DFT results

- NaAlTe₂ [I4/mcm, no. 140], uniaxially strained by +4.5% along [100]: PBEsol electron effective mass 0.28 m₀